RhO + O channel of gas-phase RhO2 dissociation / r2SCAN-D4//ωB97X-D3(BJ) (remark: not checked against measurements) / 0 K bond dissociation energy 4.63 eV
gas-phase diatomic PtF dissociating to Pt + F / ωB97M-V//ωB97X-D3(BJ) (remark: not checked against measurements; a ground state's spin is unsure) / 0 K bond dissociation energy 3.61 eV
RhFCl + Cl channel of gas-phase RhFCl2 dissociation / ωB97M-V//ωB97X-D3(BJ) (remark: not checked against measurements) / 0 K bond dissociation energy 1.87 eV
the gas-phase dissociation TaF4(NCO) → TaF3(NCO) + F / r2SCAN-D4//ωB97X-D3(BJ) (remark: not checked against measurements) / 0 K bond dissociation energy 6.04 eV